DFT results

compound & case & method & remark & result \\
\hline
cyclo[CH₂CH₂CH₂CH₂CH₂CH₂] in the adsorbed state on the (210) facet of TiSi terminated by silicon (Miller indices for b < c < a) & - & detailed balance with unit sticking on rev-vdW-DF2 & this method missed its lab check on binding energies & desorption rate constant at 200 °C, log10(k/s⁻¹) 9.8; desorption rate constant at 300 °C, log10(k/s⁻¹) 10.7; desorption rate constant at 400 °C, log10(k/s⁻¹) 11.4 \\
bare Cu(111) & dichlorobis(cyclopentadienyl)hafnium adsorbed on a full inhibitor layer of acetic acid (bound by AcOH → C2H3O2* + ½ H2; 6.7 per nm²), 1.48 nm² cell & rev-vdW-DF2//r2SCAN+rVV10 & not checked against measurements & molecular ΔE_ads (negative for binding) -0.37 eV \\
amorphous mixed oxide of indium, gallium and zinc in the atomic proportions 1:2:1 & H atom (neighbours Ga at 1.61 Å (which has 4 O); nearest O at 2.64 and 2.81 Å) at an O vacancy holding one H (charge +1; as H on metal; the missing O was bonded to 3 Ga; nearest metals Ga at 1.9 Å, Ga at 2.3 Å, Ga at 2.3 Å, Zn at 2.5 Å and Ga at 3.4 Å) & HSE06 on r2SCAN geometries & such values missed their lab check, which had only other elements; a learned potential made the glass & ²H quadrupolar coupling constant (C_Q) 0.066 MHz; η_Q 0.17 \\
gaseous IrOBr3⁻ & doublet, anion of: tribromooxoiridium & ωB97X-D3(BJ) & - & min. Hirshfeld spin on one Br atom -0.03; maximum Hirshfeld spin population on a single Br atom 0.04 \\